Relaxed structures from a DFT study of interstitial C near the interface of amorphous HfO2 on amorphous InGaZn4O7

They can include metastable forms and reference structures, such as a clean host or a free molecule. Learned potentials proposed many of the starting structures, and made any amorphous part.

A periodic cell (CGa11Hf40In11O157Zn44, charge +2), relaxed in r2SCAN:
264
Lattice="11 0 0 0 11 0 0 0 26.5684" pbc="T T T"
O 4.33 8.696 0.081
O 2.968 6.555 0.635
O 0.053 7.161 0.626
In 1.52 2.547 0.923
O 6.768 8.936 0.906
O 9.688 9.493 0.977
Zn 7.375 7.085 1.134
O 1.898 10.024 1.134
Zn 0.007 10.88 1.097
O 6.17 5.56 1.318
Zn 5.935 1.825 1.455
O 1.349 4.51 1.483
Zn 2.907 8.396 1.498
O 5.303 10.968 1.619
In 7.939 10.49 1.683
Zn 4.417 6.008 1.968
Zn 3.409 0.094 2.081
O 10.86 1.602 2.097
Zn 10.164 7.917 2.253
O 7.793 1.434 2.396
O 2.646 1.829 2.513
O 5.375 3.27 2.574
Zn 5.573 9.082 2.563
O 8.893 4.129 2.693
Zn 6.915 4.378 2.706
Ga 9.285 2.369 2.846
O 8.421 7.247 2.804
O 4.221 7.8 2.872
Zn 1.459 5.191 3.247
O 3.445 5.424 3.604
O 7.042 9.914 3.63
O 0.104 6.509 3.676
Zn 0.99 1.843 3.764
In 3.738 3.227 3.766
O 10.279 9.181 3.941
O 3.961 10.562 3.957
In 9.028 5.71 4.144
Zn 5.76 0.241 4.348
O 1.719 3.536 4.444
O 2.184 8.358 4.537
O 9.957 1.879 4.572
O 7.077 4.877 4.631
Ga 3.594 7.025 4.634
Zn 8.233 8.732 4.568
Ga 0.409 7.949 4.798
Zn 10.155 10.946 4.752
O 5.026 2.053 5.025
O 1.272 0.294 5.097
Ga 2.74 10.029 5.157
Zn 6.372 3.349 5.476
O 8.273 7.188 5.696
O 5.053 7.381 5.691
Zn 1.043 4.696 5.927
O 10.049 4.958 5.873
Zn 9.559 3.074 6.147
Zn 6.516 6.134 6.1
O 8.876 10.352 6.094
O 2.392 6.107 6.241
O 5.997 10.842 6.357
Ga 1.18 1.355 6.645
O 0.1 7.931 6.598
O 7.76 2.41 6.735
Zn 5.367 8.983 6.719
Zn 4.675 1.301 6.764
Ga 7.678 0.49 6.913
O 0.475 3.005 6.934
O 5.336 4.491 6.873
O 3.298 9.489 6.867
In 9.464 6.564 7.334
O 2.852 1.128 7.39
Zn 10.2 9.563 7.375
Zn 3.704 5.296 7.475
Zn 1.993 7.667 7.56
O 0.07 0.315 7.692
O 7.623 5.507 7.957
O 6.348 8.34 8.323
In 6.575 3.642 8.409
O 5.222 2.01 8.505
Ga 2.674 10.468 8.451
O 7.702 0.257 8.725
Zn 0.657 3.884 8.725
O 10.71 5.571 8.711
O 3.494 6.903 8.834
O 9.4 8.391 8.757
O 1.461 9.111 8.827
O 2.616 4.156 8.883
Zn 3.32 2.364 9.201
Ga 0.237 0.937 9.428
Zn 4.633 8.37 9.422
Zn 5.761 0.53 9.598
In 6.715 6.468 9.563
O 4.198 10.26 9.583
O 2.04 0.792 9.818
O 10.666 2.605 9.805
In 7.712 9.342 9.79
O 5.353 4.894 10.036
In 10.946 8.964 10.295
Zn 8.292 1.342 10.384
O 7.356 3.096 10.391
In 3.304 5.513 10.443
Ga 10.292 5.926 10.436
O 10.105 10.902 10.388
O 8.432 6.135 10.819
O 6.062 8.015 10.83
O 0.54 7.125 11.037
O 4.046 2.115 11.055
O 6.919 10.983 11.074
Zn 5.565 3.342 11.366
In 3.317 0.011 11.51
O 8.959 8.901 11.51
Zn 8.41 4.275 11.554
O 10.4 4.55 11.687
Zn 10.758 2.628 11.762
O 1.58 9.804 11.909
O 2.263 4.619 12.066
O 3.723 6.914 12.073
Zn 2.066 7.955 12.095
O 9.075 1.596 12.268
Zn 9.437 10.643 12.265
Zn 2.689 2.691 12.376
Zn 8.307 7.376 12.456
Ga 5.17 7.989 12.535
O 4.714 9.784 12.567
Zn 6.376 10.819 12.909
O 0.986 1.825 12.989
Zn 0.54 5.429 13.032
O 5.095 4.059 13.161
O 6.588 7.123 13.384
O 3.648 0.961 13.481
O 8.131 4.126 13.487
Zn 3.425 5.131 13.632
O 6.442 1.683 13.655
O 9.578 6.621 13.748
O 1.395 7.101 13.703
Zn 1.067 10.886 13.662
Ga 8.177 2.285 13.756
Zn 6.446 5.171 13.86
O 10.233 9.965 13.928
Zn 10.725 8.085 14.237
O 2.903 3.237 14.377
O 7.107 9.751 14.387
Hf 4.755 2.284 14.638
O 10.877 4.208 14.623
Zn 4.107 10.296 14.569
O 4.543 8.212 14.657
O 2.2 9.796 14.86
Hf 1.114 2.676 15.016
O 9.058 1.456 15.134
Hf 9.213 5.266 15.21
Hf 2.61 7.738 15.28
Hf 8.78 10.242 15.387
O 3.048 5.775 15.487
O 7.187 5.906 15.538
Hf 6.526 7.873 15.513
O 0.791 0.845 15.641
O 4.874 0.719 15.981
O 0.622 7.996 16.027
O 8.517 8.28 15.971
O 5.017 3.788 16.051
O 8.095 3.804 16.142
O 1.864 3.256 16.84
Hf 1.321 10.198 16.845
O 7.816 0.213 16.953
O 9.726 5.937 17.008
O 5.364 6.559 17.011
O 2.964 8.739 17.026
O 10.153 9.921 16.976
Hf 8.772 2.193 17.095
O 5.891 9.088 17.052
Hf 3.328 4.655 17.174
Hf 6.518 4.711 17.283
Hf 10.321 7.787 17.541
Hf 5.768 0.039 17.696
O 10.277 3.509 17.917
O 1.891 0.63 18.075
O 7.197 2.691 18.227
Hf 4.418 7.915 18.151
O 10.097 1.129 18.255
O 2.951 6.269 18.435
Hf 0.887 2.243 18.549
O 4.866 4.282 18.502
O 0.811 8.956 18.538
O 7.628 5.742 18.747
Hf 9.006 10.507 18.725
O 8.727 8.436 18.81
O 4.556 9.898 18.947
Hf 9.553 4.991 19.129
O 0.107 6.482 19.103
O 7.157 0.055 19.245
O 5.033 1.51 19.248
O 2.278 3.808 19.252
O 5.533 7.353 19.818
Hf 4.175 3.284 20.118
Hf 1.768 5.673 20.129
Hf 7.594 7.447 20.138
O 8.703 3.386 20.233
Hf 7.143 1.934 20.301
O 10.334 10.181 20.277
Hf 1.068 9.028 20.489
Hf 4.346 0.005 20.596
O 0.614 1.935 20.571
O 2.34 10.558 20.642
O 8.989 0.902 20.775
O 10.884 4.592 20.767
O 8.894 6.235 20.914
O 2.523 7.613 20.851
O 5.947 3.451 21.059
O 3.546 4.997 21.23
O 3.446 1.754 21.319
C 9.426 10.666 21.262
O 8.372 9.707 21.368
O 6.105 0.593 21.558
Hf 9.99 2.693 21.631
Hf 4.748 7.4 21.71
O 4.694 9.442 21.914
O 10.846 7.879 21.971
Hf 1.698 0.93 22.084
O 6.796 8.037 22.062
O 1.351 5.823 22.369
Hf 10.192 5.869 22.442
O 7.92 2.548 22.602
O 5.865 5.928 22.636
O 1.105 9.796 22.613
Hf 6.623 10.068 22.75
Hf 6.569 4.078 22.944
O 10.859 1.224 23.046
O 1.82 3.038 23.031
O 10.335 3.913 23.229
Hf 2.932 4.632 23.177
Hf 9.978 9.869 23.18
O 3.553 7.107 23.304
Hf 1.545 7.737 23.265
O 8.346 5.529 23.465
O 4.662 3.522 23.633
O 8.277 10.925 23.682
O 2.506 0.674 23.976
O 8.854 8.336 23.954
Hf 7.159 7.103 24.143
O 5.713 0.582 24.315
O 0.075 6.841 24.494
O 6.056 8.886 24.486
Hf 0.453 2.51 24.62
Hf 7.716 1.531 24.752
Hf 4.082 1.921 24.902
O 7.188 3.627 24.919
Zn 9.12 4.232 24.934
O 2.536 5.602 24.922
O 2.312 8.533 24.971
O 10.929 9.731 25.036
O 9.491 2.152 25.21
O 5.634 6.18 25.262
Hf 3.914 7.183 25.427
Hf 1.972 10.44 25.53
O 2.391 2.911 25.602
O 10.948 4.198 25.757
Hf 9.907 8.089 25.769
O 8.261 6.912 25.953
O 3.774 0.242 26.102
Hf 5.603 10.2 26.113
O 0.76 1.007 26.17
Zn 5.934 4.454 26.257
O 7.322 0.407 26.39
O 5.2 2.647 26.374
Hf 1.138 5.669 26.421

A periodic cell (CGa11Hf40In11O157Zn44, charge +2), relaxed in r2SCAN:
264
Lattice="11 0 0 0 11 0 0 0 26.5684" pbc="T T T"
O 4.395 8.61 0.193
O 3.019 6.432 0.635
O 10.988 7.168 0.581
In 1.468 2.573 0.95
O 9.739 9.529 0.884
O 6.742 8.997 1.011
Zn 7.366 7.15 1.106
Zn 0.133 10.843 1.137
O 1.914 9.996 1.204
O 6.207 5.583 1.281
O 1.238 4.538 1.497
Zn 2.882 8.35 1.48
O 5.22 0.038 1.583
Zn 5.902 1.867 1.565
In 7.996 10.524 1.624
Zn 4.449 5.989 1.999
Zn 3.332 0.071 2.117
O 10.854 1.596 2.084
Zn 10.16 7.931 2.216
O 7.807 1.474 2.28
O 2.634 1.853 2.522
Zn 5.55 9.116 2.639
O 5.389 3.342 2.656
O 8.904 4.156 2.687
Zn 6.939 4.443 2.709
Ga 9.284 2.395 2.818
O 8.418 7.271 2.776
O 4.219 7.787 2.89
Zn 1.449 5.211 3.246
O 3.431 5.427 3.619
O 7.058 9.994 3.62
O 0.097 6.544 3.661
Zn 0.972 1.862 3.774
In 3.715 3.243 3.796
O 10.269 9.213 3.907
O 3.979 10.547 3.964
In 9.038 5.748 4.139
Zn 5.76 0.259 4.389
O 9.932 1.893 4.547
O 1.695 3.553 4.451
O 2.177 8.372 4.547
O 7.097 4.9 4.642
Ga 3.587 7.034 4.641
Zn 8.224 8.775 4.561
Zn 10.146 10.964 4.749
Ga 0.395 7.984 4.782
O 5.011 2.054 5.038
O 1.272 0.31 5.096
Ga 2.739 10.038 5.164
Zn 6.356 3.369 5.458
O 8.276 7.222 5.679
O 5.05 7.39 5.699
Zn 1.031 4.711 5.937
O 10.043 4.977 5.869
Zn 9.544 3.092 6.132
Zn 6.519 6.151 6.105
O 8.875 10.367 6.094
O 2.386 6.114 6.247
O 5.995 10.846 6.378
O 0.088 7.947 6.582
Ga 1.173 1.361 6.654
O 7.751 2.418 6.724
Zn 5.359 8.986 6.738
Zn 4.666 1.303 6.779
Ga 7.678 0.501 6.925
O 0.453 3.007 6.925
O 5.323 4.49 6.861
O 3.295 9.502 6.873
In 9.457 6.58 7.331
O 2.842 1.135 7.403
Zn 10.194 9.566 7.383
Zn 3.697 5.295 7.479
Zn 1.979 7.664 7.557
O 0.074 0.307 7.694
O 7.609 5.521 7.937
O 6.346 8.341 8.332
In 6.566 3.645 8.396
O 5.218 2.011 8.508
Ga 2.662 10.463 8.46
O 7.708 0.26 8.734
Zn 0.636 3.878 8.725
O 10.703 5.578 8.708
O 3.485 6.898 8.834
O 9.399 8.384 8.757
O 1.454 9.096 8.829
O 2.598 4.147 8.876
Zn 3.307 2.358 9.207
Ga 0.229 0.917 9.437
Zn 4.626 8.362 9.428
Zn 5.744 0.534 9.61
In 6.71 6.459 9.566
O 4.19 10.251 9.587
O 2.031 0.774 9.829
O 10.652 2.586 9.793
In 7.71 9.338 9.795
O 5.335 4.89 10.02
In 10.952 8.936 10.312
Zn 8.268 1.34 10.39
O 7.343 3.099 10.375
In 3.281 5.508 10.438
Ga 10.279 5.916 10.437
O 10.109 10.865 10.389
O 8.42 6.124 10.819
O 6.044 7.993 10.834
O 4.053 2.094 11.044
O 0.536 7.098 11.071
O 6.895 10.969 11.075
Zn 5.556 3.346 11.349
O 8.941 8.875 11.511
In 3.315 10.983 11.517
Zn 8.401 4.262 11.552
O 10.392 4.532 11.672
Zn 10.747 2.614 11.752
O 1.58 9.772 11.922
O 2.252 4.596 12.055
O 3.703 6.874 12.094
O 9.062 1.578 12.249
Zn 2.057 7.93 12.168
Zn 9.432 10.623 12.26
Zn 2.702 2.673 12.364
Zn 8.284 7.358 12.476
Ga 5.157 7.946 12.534
O 4.693 9.732 12.582
O 0.993 1.781 12.943
Zn 6.359 10.777 12.912
Zn 0.534 5.435 13.021
O 5.09 4.011 13.156
O 6.551 7.06 13.387
O 3.653 0.92 13.468
O 8.118 4.087 13.473
Zn 3.424 5.117 13.613
O 6.468 1.62 13.714
O 9.574 6.579 13.737
Zn 1.07 10.82 13.659
Ga 8.198 2.25 13.776
O 1.381 7.092 13.78
Zn 6.425 5.107 13.91
O 10.22 9.945 13.917
Zn 10.685 8.063 14.27
O 7.107 9.657 14.331
O 2.896 3.199 14.366
Hf 4.756 2.24 14.64
O 10.888 4.181 14.557
Zn 4.095 10.254 14.59
O 4.508 8.18 14.717
Hf 1.083 2.625 14.937
O 2.204 9.742 14.903
O 9.205 1.471 15.098
Hf 9.208 5.184 15.175
Hf 2.592 7.705 15.385
Hf 8.741 10.263 15.364
O 3.081 5.738 15.463
O 7.212 5.877 15.543
Hf 6.522 7.836 15.498
O 0.836 0.789 15.598
O 8.554 8.244 15.902
O 4.789 0.685 15.999
O 5.049 3.732 16.053
O 8.069 3.736 16.112
O 0.603 8.056 16.09
O 7.602 0.354 16.664
O 1.825 3.225 16.767
Hf 1.233 10.203 16.829
O 10.068 9.963 16.926
O 9.76 5.893 16.951
O 5.416 6.56 17.024
O 5.878 9.087 17
Hf 8.695 2.111 17.097
Hf 3.378 4.561 17.106
O 2.871 8.705 17.183
Hf 6.596 4.721 17.35
Hf 10.147 7.785 17.444
Hf 5.825 0.051 17.637
O 10.256 3.49 17.814
O 1.829 0.624 18.063
O 10.07 1.124 18.197
Hf 4.474 7.907 18.167
O 7.247 2.805 18.322
O 2.96 6.157 18.324
Hf 0.878 2.304 18.429
O 4.919 4.295 18.503
O 8.582 8.392 18.615
O 0.355 9.146 18.723
O 7.745 5.704 18.769
O 4.666 9.879 18.929
Hf 9.272 10.389 18.988
O 7.424 0.218 19.134
Hf 9.653 4.96 19.088
O 0.144 6.505 19.097
O 5.056 1.497 19.172
O 2.393 3.679 19.157
O 5.683 7.428 19.808
Hf 1.807 5.587 20.009
Hf 4.248 3.24 20.071
Hf 7.762 7.559 20.234
Hf 7.302 1.942 20.335
O 8.766 3.44 20.299
O 0.177 4.237 20.411
Hf 4.353 0.022 20.49
C 10.497 0.4 20.504
O 0.43 1.529 20.456
Hf 1.207 8.903 20.46
O 2.74 7.582 20.566
O 2.409 10.434 20.623
O 8.857 9.245 20.902
O 9.295 0.913 21.038
O 9.088 6.274 20.995
O 5.983 3.375 21.092
O 3.564 5.001 21.166
O 3.37 1.713 21.254
O 6.135 0.529 21.46
O 0.103 10.527 21.458
Hf 4.729 7.386 21.601
Hf 10.123 2.869 21.663
O 4.591 9.447 21.847
O 0.127 8.103 22.087
Hf 1.754 0.772 22.162
O 6.762 8.187 22.156
O 1.308 5.938 22.266
O 5.897 5.929 22.507
O 7.932 2.509 22.603
Hf 10.115 6.163 22.73
Hf 9.679 9.691 22.744
O 1.732 3.208 22.934
Hf 6.187 10.148 22.91
O 10.943 1.409 23.014
Hf 6.543 4.05 22.977
Hf 2.884 4.711 23.09
O 10.302 4.17 23.157
O 1.983 9.807 23.197
O 3.637 7.25 23.328
Hf 1.657 7.77 23.499
O 8.108 10.697 23.48
O 4.601 3.546 23.647
O 8.193 5.43 23.622
O 9.004 7.935 23.574
Hf 7.067 7.114 24.031
O 2.365 1.086 24.062
O 5.659 0.632 24.286
Hf 7.812 1.436 24.627
Hf 0.581 2.503 24.617
O 0.066 6.78 24.575
O 5.886 8.841 24.582
O 10.761 9.657 24.624
O 2.475 5.726 24.813
O 7.133 3.42 24.936
Zn 9.126 4.114 24.901
Hf 4.069 2.018 24.996
O 9.555 2.11 25.103
O 5.641 6.063 25.178
Hf 1.909 10.425 25.254
O 2.182 8.375 25.36
Hf 3.982 7.164 25.483
O 2.414 3.054 25.704
O 10.958 4.175 25.738
Hf 9.923 8.152 25.698
O 3.714 0.117 25.909
O 8.156 7.253 25.864
O 0.802 0.951 26.136
Hf 5.555 10.191 26.212
O 7.363 0.306 26.257
Zn 5.966 4.411 26.265
Hf 1.133 5.686 26.402
O 5.125 2.663 26.508

A periodic cell (CGa11Hf40In11O157Zn44, charge +3, net moment 1 μB), relaxed in r2SCAN:
264
Lattice="11 0 0 0 11 0 0 0 26.5684" pbc="T T T"
O 4.421 8.519 0.075
O 2.938 6.371 0.62
O 10.928 7.064 0.58
O 9.724 9.468 0.893
In 1.509 2.453 0.96
O 6.736 8.962 0.988
Zn 0.2 10.716 1.096
Zn 7.331 7.11 1.169
O 6.184 5.542 1.321
Zn 2.903 8.317 1.438
Zn 5.883 1.777 1.503
O 1.215 4.431 1.485
O 1.911 9.919 1.465
O 5.163 10.965 1.532
In 7.999 10.47 1.651
O 10.863 1.517 2.032
Zn 4.428 5.956 1.991
Zn 3.334 0.005 2.218
Zn 10.172 7.884 2.229
O 7.802 1.423 2.309
O 2.646 1.801 2.564
O 5.355 3.275 2.558
Zn 5.536 9.113 2.632
O 8.901 4.098 2.687
Zn 6.927 4.343 2.714
Ga 9.304 2.336 2.798
O 8.42 7.243 2.807
O 4.225 7.755 2.853
Zn 1.448 5.15 3.228
O 3.429 5.395 3.608
O 7.063 9.948 3.622
O 0.112 6.501 3.655
Zn 0.977 1.82 3.774
In 3.739 3.211 3.794
O 10.272 9.162 3.918
O 4.046 10.504 4.029
In 9.043 5.694 4.139
Zn 5.817 0.248 4.414
O 9.975 1.854 4.527
O 1.712 3.516 4.452
Zn 8.237 8.709 4.538
O 7.091 4.866 4.624
Ga 3.599 7.009 4.624
O 2.199 8.341 4.567
Zn 10.172 10.917 4.747
Ga 0.417 7.943 4.779
O 5.053 2.051 5.039
O 1.294 0.273 5.114
Ga 2.76 10.005 5.185
Zn 6.399 3.348 5.499
O 8.283 7.177 5.693
O 5.066 7.377 5.675
Zn 1.059 4.684 5.932
O 10.064 4.948 5.871
Zn 9.584 3.057 6.127
Zn 6.531 6.135 6.09
O 8.907 10.349 6.108
O 2.408 6.088 6.242
O 6.028 10.84 6.4
O 0.109 7.921 6.584
Ga 1.198 1.341 6.661
O 7.791 2.4 6.736
Zn 5.39 8.971 6.712
Zn 4.696 1.296 6.783
Ga 7.718 0.483 6.939
O 0.478 2.988 6.939
O 5.37 4.498 6.883
O 3.315 9.47 6.896
In 9.486 6.558 7.335
O 2.873 1.121 7.402
Zn 10.23 9.548 7.387
Zn 3.72 5.282 7.468
Zn 2.003 7.658 7.547
O 0.097 0.299 7.716
O 7.662 5.492 7.978
O 6.38 8.328 8.315
In 6.61 3.637 8.417
O 5.246 2.017 8.517
Ga 2.677 10.456 8.463
Zn 0.646 3.885 8.731
O 10.732 5.594 8.744
O 7.731 0.259 8.753
O 3.507 6.896 8.823
O 9.43 8.381 8.776
O 1.471 9.088 8.839
O 2.615 4.149 8.876
Zn 3.328 2.361 9.199
Zn 4.652 8.366 9.377
Ga 0.242 0.931 9.45
Zn 5.791 0.524 9.592
In 6.744 6.456 9.571
O 4.221 10.256 9.579
O 2.05 0.781 9.827
O 10.656 2.6 9.812
In 7.737 9.336 9.793
O 5.358 4.9 10.05
In 10.973 8.955 10.323
Zn 8.298 1.343 10.433
O 7.372 3.099 10.412
In 3.3 5.517 10.421
O 10.123 10.893 10.427
Ga 10.287 5.943 10.465
O 6.059 8.008 10.807
O 8.429 6.14 10.873
O 4.05 2.119 11.054
O 0.527 7.125 11.142
O 6.923 10.979 11.095
Zn 5.57 3.341 11.345
In 3.36 0.001 11.486
O 8.954 8.88 11.523
Zn 8.421 4.27 11.587
O 10.411 4.566 11.712
Zn 10.735 2.638 11.766
O 1.609 9.799 11.9
O 2.284 4.603 12.056
O 3.708 6.889 12.11
Zn 2.062 7.959 12.223
O 9.073 1.587 12.34
Zn 9.393 10.622 12.28
Zn 2.693 2.677 12.382
Zn 8.3 7.39 12.524
Ga 5.177 7.966 12.475
O 4.726 9.751 12.582
Zn 6.404 10.796 12.94
O 0.987 1.854 12.97
Zn 0.6 5.438 13.027
O 5.125 3.998 13.179
O 6.526 7.079 13.391
O 3.692 0.949 13.452
O 8.163 4.123 13.521
Zn 3.49 5.152 13.543
Zn 1.056 10.891 13.557
O 6.521 1.622 13.8
O 1.39 7.095 13.84
Ga 8.25 2.286 13.882
Zn 6.471 5.139 13.879
O 9.515 6.688 13.908
O 10.22 9.979 13.944
Zn 10.761 8.113 14.296
O 7.206 9.615 14.295
O 2.892 3.215 14.445
Zn 4.041 10.256 14.524
Hf 4.765 2.269 14.631
O 10.888 4.269 14.577
O 4.507 8.253 14.763
O 2.156 9.638 14.752
Hf 1.074 2.706 15.016
O 9.338 1.577 15.237
Hf 9.226 5.222 15.248
O 3.155 5.74 15.369
Hf 8.776 10.322 15.42
O 1.045 0.809 15.497
O 7.241 5.96 15.54
Hf 2.64 7.673 15.452
Hf 6.507 7.921 15.485
O 4.645 0.741 16.038
O 7.956 3.708 16.101
O 5.051 3.764 16.077
O 0.656 8.095 16.217
O 8.486 8.375 16.155
O 7.42 0.504 16.405
Hf 1.308 10.2 16.606
O 1.659 3.432 16.839
O 10.228 10.068 16.824
Hf 3.346 4.611 17.046
O 5.401 6.73 16.97
O 5.898 9.211 17.02
O 9.777 5.994 17.059
O 2.962 8.934 17.112
Hf 8.545 2.124 17.159
Hf 6.518 4.903 17.271
Hf 10.074 7.937 17.493
Hf 5.782 0.176 17.572
O 10.024 3.307 17.86
O 1.761 0.9 18.088
O 2.935 6.374 18.077
Hf 4.494 8.082 18.171
O 7.465 3.382 18.498
O 4.908 4.501 18.452
O 10.586 0.945 18.713
O 7.615 6.068 18.693
C 0.809 0.342 18.846
O 7.732 0.748 18.788
Hf 0.755 2.93 18.789
O 0.773 9.974 18.765
O 8.822 8.722 18.948
O 4.717 10.054 18.965
O 2.522 3.946 19.087
O 5.232 1.671 19.186
Hf 9.158 4.815 19.161
O 0.512 7.494 19.263
O 0.196 4.824 19.506
Hf 9.215 10.629 19.738
Hf 1.888 5.938 19.823
O 5.641 7.539 19.807
Hf 4.295 3.441 20.046
Hf 7.671 7.64 20.236
Hf 7.223 2.15 20.381
O 2.888 7.739 20.524
Hf 4.407 0.143 20.574
O 8.817 3.559 20.627
Hf 1.199 8.943 20.566
O 2.469 10.567 20.703
O 0.463 2.359 20.771
O 9.041 6.313 20.832
O 8.857 1.072 21.028
O 3.396 1.919 21.123
O 5.963 3.627 21.123
O 3.525 5.146 21.111
O 10.832 10.417 21.076
O 8.311 9.533 21.272
O 6.238 0.584 21.372
Hf 4.695 7.47 21.657
Hf 1.61 1.053 21.799
O 4.75 9.546 21.876
O 6.737 7.999 22.144
O 10.936 8.064 22.103
Hf 9.709 2.515 22.196
O 1.257 5.961 22.15
O 5.706 5.946 22.608
O 7.656 2.552 22.696
Hf 9.958 6.211 22.658
Hf 6.628 10.064 22.674
Hf 9.961 9.877 22.905
O 1.661 3.179 23.028
O 10.259 4.271 22.969
Hf 2.797 4.723 23
O 1.69 9.587 22.981
O 10.957 0.984 23.065
Hf 6.397 4.16 23.092
O 3.534 7.223 23.326
O 8.137 5.507 23.519
Hf 1.516 7.628 23.498
O 4.496 3.549 23.639
O 8.309 10.865 23.604
O 8.932 8.093 23.695
O 2.447 0.971 23.762
Hf 7.036 7.142 24.131
O 5.765 0.69 24.172
O 9.53 2.227 24.541
O 6.12 8.977 24.479
Hf 0.65 2.372 24.626
O 10.942 6.694 24.571
Hf 7.63 1.477 24.716
Zn 9.152 4.205 24.84
O 2.352 5.639 24.773
O 10.805 9.618 24.759
Hf 4.08 1.889 24.872
Hf 1.893 10.37 24.941
O 7.214 3.563 25.042
O 5.588 6.046 25.206
O 2.167 8.364 25.296
Hf 3.866 7.052 25.467
O 2.43 2.86 25.715
O 10.954 4.023 25.707
Hf 9.846 8.09 25.725
O 3.7 10.982 25.729
O 8.127 7.105 25.929
O 0.813 0.813 26.031
Hf 5.556 10.129 26.148
O 7.343 0.327 26.325
Zn 5.956 4.366 26.344
O 5.197 2.534 26.37
Hf 1.056 5.585 26.416
